Formula, Space group, System, Method, Remark, Result
Bi2 Ga1 Tl1, P4/mmm, -, PET-MAD-S 1.6 (machine-learned potential), doubtful: it relaxed to a cell whose proportions differ from the given one's by over 8%, C44 10.74 GPa
Ge3 N8 Si3, Pm, under biaxial strain of -1.5% in the (001) plane, SCAN, doubtful, directional harmonic mean hole mass ⟨1/m_h*⟩⁻¹ 8.525 m₀